Calculated properties

DD-PBE0 on HSE06 geometries run on wurtzite AlN (P63mc), Ti on Al's site next to Zr on Al's site, charge -1, spin 1/2, about Cs symmetry, nucleus: Al with 4 N at 1.80 to 1.91 Å, 3.19 Å from the atom with the most spin, mean of 2 alike (remark: the ground state is unsure; the isotropic part lacks core polarization) finished: isotropic hyperfine parameter a for ²⁷Al = 22.8 MHz, ²⁷Al dipolar hyperfine coupling b (A∥ = a_iso + 2b) = 1.45 MHz
PBEsol on HSE06 geometries run on α-Al2O3 (R-3c), Ca on Al's site next to N on O's site, charge +1, spin 1/2, about C1 symmetry, nucleus: Al with 6 O at 1.83 to 2.01 Å, 2.63 Å from the atom with the most spin (remark: this charge is never the stable one; the isotropic part lacks core polarization) finished: isotropic hyperfine parameter a for ²⁷Al = 18.6 MHz, ²⁷Al dipolar hyperfine coupling b (A∥ = a_iso + 2b) = 1.80 MHz
PBEsol on HSE06 geometries run on wurtzite ZnO (P63mc, No. 186), Al_Zn–Ag_Zn, charge +1, spin 1/2, about C1 symmetry, nucleus: Al with 4 O at 1.75 to 1.79 Å, part of the defect, 3.46 Å from the atom with the most spin (remark: the isotropic part lacks core polarization) finished: isotropic hyperfine parameter a for ²⁷Al = -0.19 MHz, ²⁷Al dipolar hyperfine coupling b (A∥ = a_iso + 2b) = 0.24 MHz
DD-PBE0 on HSE06 geometries run on HfZrO4 (Pc), Al on Zr's site next to interstitial H, polar orthorhombic phase, Hf and Zr in alternate (001) planes, charge +1, spin 1/2, about C1 symmetry, nucleus: Al with 5 O at 1.85 to 1.97 Å and 1 H at 2.13 Å, part of the defect, 2.52 Å from the atom with the most spin (remark: a lower, rearranged state exists; the isotropic part lacks core polarization) finished: isotropic hyperfine parameter a for ²⁷Al = -7.02 MHz, ²⁷Al dipolar hyperfine coupling b (A∥ = a_iso + 2b) = 0.70 MHz
HSE run on bixbyite In2O3, Al_In–Al_In, charge +1, spin 1/2, on the In site with 6 O at a mean 2.18 Å and the In site with 6 O at a mean 2.19 Å, about C1 symmetry, nucleus: Al with 6 O at 1.88 to 2.13 Å, part of the defect, 1.88 Å from the atom with the most spin (remark: the isotropic part lacks core polarization) finished: isotropic hyperfine parameter a for ²⁷Al = -27.0 MHz, ²⁷Al dipolar hyperfine coupling b (A∥ = a_iso + 2b) = 1.03 MHz
HSE run on h-BN (P63/mmc), Al on B's site next to Si on B's site, at the measured lattice, charge 0, spin 1/2, about C1 symmetry, nucleus: Al with 4 N at 1.75 to 2.07 Å, part of the defect, 2.78 Å from the atom with the most spin (remark: the isotropic part lacks core polarization) finished: isotropic hyperfine parameter a for ²⁷Al = -3.87 MHz, ²⁷Al dipolar hyperfine coupling b (A∥ = a_iso + 2b) = 0.64 MHz